DFT results

| crystal | symmetry | system | theory | remark | ionization potential [eV] |
|---|---|---|---|---|---|
| SnGe5 | P2_1/m | (010) facet, H-passivated thin film, t = 8.2 Å | HISS | doubtful: this k-mesh is coarse for a metal | 4.92 |